Compound	Space group	Method	Length of lattice vector a [Å]	b lattice parameter [Å]	c-axis length [Å]
PtPd2Ni5Ge8	Pm	r²SCAN	5.511	6.974	6.003